Calculated properties

| Compound | Symmetry | Case | expt. | Functional | Remark | Result |
|---|---|---|---|---|---|---|
| hexagonal TiSe (10-10) on top of monoclinic YTaO4 (11-1) | - | - | - | r2SCAN+rVV10 with HSE06 band edges | this method failed a lab check: a barrier's change between two metals on one substrate | electron barrier height 0.923 eV; hole barrier height 4.71 eV |
| cubic NdSe (100)/orthorhombic Cr3C2 (101) | - | - | - | r2SCAN+rVV10 | - | work of separation (WoS) 2.51 J m-2; shortest interfacial contact distance 2.36 angstrom; contact potential -1.93 eV |
| I4/mmm CaO2(001) on P-421m BaSe3(001) | - | - | - | r2SCAN+rVV10 | - | work of separation (WoS) 0.276 J m-2; shortest interfacial contact distance 3.04 angstrom; interface dipole 0.167 eV |
| CdZn4S5 | P3m1 | (10-10)-oriented surface | - | r2SCAN | - | γ_surf 0.45 J m-2 |
| cubic Pt (100) on top of orthorhombic RuAs2 (101) | - | - | - | r2SCAN+rVV10 with HSE06 band edges | this method failed a lab check: a barrier's change between two metals on one substrate | electron barrier height 0.485 eV; hole barrier height 0.513 eV |
| orthorhombic Ag2BaSnSe4 (001)/cubic C (110) | - | - | - | r2SCAN+rVV10 | - | shortest interfacial contact distance 2.02 angstrom |
| trigonal MgBe2N2 (0001)/cubic GaAs (111)A heterojunction, lattice match 3 | - | - | - | r2SCAN+rVV10 with HSE06 band edges | - | VBO (MgBe2N2 relative to GaAs) -2.07 eV; CBO (MgBe2N2 relative to GaAs) 2.05 eV |
| cubic YMg (110) on top of orthorhombic La2TiO5 (010) | - | - | - | r2SCAN+rVV10 with HSE06 band edges | this method failed a lab check: a barrier's change between two metals on one substrate | electron barrier height 0.744 eV; hole barrier height 4.35 eV |
| P63/mmc NbSe2(0001) on P21/c Bi2O3(010) | - | - | - | r2SCAN+rVV10 with HSE06 band edges | this method failed a lab check: a barrier's change between two metals on one substrate | electron barrier height 2.45 eV; hole barrier height 0.612 eV |
| cubic Co2FeGa (111)/trigonal Ge2As2Te5 (0001) | - | - | - | r2SCAN+rVV10 | - | shortest interfacial contact distance 2.60 angstrom; interface dipole 0.268 eV |
| orthorhombic Ca2SiO4 (100)/cubic CdSe (110) | - | - | - | r2SCAN+rVV10 | - | work of separation (WoS) 0.613 J m-2; shortest interfacial contact distance 2.24 angstrom; interface dipole -2.19 eV |
| monoclinic Ni3Sn4 (100)/tetragonal MoO2 (100) | - | - | - | r2SCAN+rVV10 | - | work of separation (WoS) 1.18 J m-2; shortest interfacial contact distance 1.83 angstrom; contact potential -1.97 eV |
| cubic MgTe2 (100)/cubic RuGe (100) | - | - | - | r2SCAN+rVV10 | - | work of separation (WoS) 1.22 J m-2; shortest interfacial contact distance 2.57 angstrom; interface dipole 0.510 eV |
| Hf3AlC | Cmcm | (130)-oriented surface | - | r2SCAN | - | electron work function 3.96 eV |
| orthorhombic Sn2S3 (101)/cubic LaAlO3 (110) heterojunction | - | - | - | r2SCAN+rVV10 with HSE06 band edges | - | VBO (Sn2S3 relative to LaAlO3) 2.63 eV; CBO (Sn2S3 relative to LaAlO3) -1.02 eV |
| orthorhombic SrCaSn (100)/tetragonal Zr3GeO8 (001) | - | - | - | r2SCAN+rVV10 | - | work of separation (WoS) 1.53 J m-2; shortest interfacial contact distance 2.18 angstrom; interface dipole -2.27 eV |
| junction between SiGe (Ge content 90.625%) and ZnS0.5Se0.3125Te0.1875 on Ge(110) | - | - | - | HSE06+SOC | this method failed a lab check: barrier for electrons | CBO (ZnS0.5Se0.3125Te0.1875 relative to Si0.09375Ge0.90625) 0.0661 eV |
| Fm-3m Al(100) on P-3m1 Pr2O2Se(01-11) | - | - | - | r2SCAN+rVV10 | - | shortest interfacial contact distance 1.84 angstrom; interface dipole 1.29 eV |
| tetragonal Mo5Ge3 (110)/tetragonal Mo5Si3 (110) | - | - | - | r2SCAN+rVV10 | - | work of separation (WoS) 5.35 J m-2; shortest interfacial contact distance 2.53 angstrom; contact potential -0.275 eV |
| HfSiO4 (101) covered by Sn (100) | - | - | - | r2SCAN+rVV10 | - | film–substrate separation 2.69 angstrom |
| InSe (0001) [P6_3/mmc]/tetragonal AlGaAs2 (100) [zincblende (110)] heterojunction | - | - | - | r2SCAN+rVV10 with HSE06 band edges | - | VBO (InSe relative to AlGaAs2) -0.263 eV; CBO (InSe relative to AlGaAs2) -0.891 eV |
| cubic LuRh2 (111)/cubic Au (111) | - | - | - | r2SCAN+rVV10 | - | work of separation (WoS) 3.33 J m-2; shortest interfacial contact distance 2.77 angstrom; contact potential -1.55 eV |
| Cmc21 WP2(010) on Cmc21 MoP2(010) | - | - | - | r2SCAN+rVV10 | - | work of separation (WoS) 3.50 J m-2; shortest interfacial contact distance 2.50 angstrom; contact potential 0.108 eV |
| orthorhombic TiGe2 (111) on top of orthorhombic CaH2 (011) | - | - | - | r2SCAN+rVV10 with HSE06 band edges | this method failed a lab check: a barrier's change between two metals on one substrate | electron barrier height 1.16 eV; hole barrier height 2.97 eV |
| CaC4O4 | I4_1/amd | - | - | r2SCAN+rVV10 | - | cell volume per atom 13.3 Å^3/atom |
| a-Al0.8Zr0.2O1.37N0.15/4H-SiC interface | - | - | - | r2SCAN with hybrid band edges | a learned potential made the glass; this method failed a lab check: barrier for electrons | conduction band offset (Al0.8Zr0.2O1.37N0.15 relative to 4H-SiC) 0.956 eV |
| Sc2(SeO3)3 | P6_3/m | - | Sc2(SeO3)3 (amorphous): formation enthalpy = -660.91 kcal/mol (298 K, solution calorimetry) | r2SCAN | - | formation energy from the elements -1.94 eV per atom |
| monoclinic TaSe3 (001)/HfO2 (100) [Pca2_1], lattice match 2 | - | - | - | r2SCAN+rVV10 | this method failed a lab check: work of separation | work of separation (WoS) 0.241 J m-2 |
| cubic PrHg (110) on top of tetragonal La2O2Te (103) | - | - | - | r2SCAN+rVV10 with HSE06 band edges | this method failed a lab check: a barrier's change between two metals on one substrate; 4f levels left out | electron barrier height 0.799 eV; hole barrier height 1.82 eV |
| junction between LaAlO3 and SrGeO3 on LSAT(001) | - | - | - | a dielectric-dependent hybrid+SOC | this method failed a lab check: barrier for electrons | CBO (SrGeO3 relative to LaAlO3) -3.19 eV |
| junction between GeSn (Sn content 12.5%) and SiSn (Sn content 9.375%) on Ge0.9Sn0.1(001) | - | - | - | HSE06+SOC | - | VBO (Ge0.875Sn0.125 relative to Si0.90625Sn0.09375) 0.459 eV; theoretical bandgap of Ge0.875Sn0.125 0.280 eV; theoretical bandgap of Si0.90625Sn0.09375 0.307 eV |
| Ti-ended PbTiO3 (100) covered by Os (0001) | - | - | - | r2SCAN+rVV10 | - | film–substrate separation 2.10 angstrom |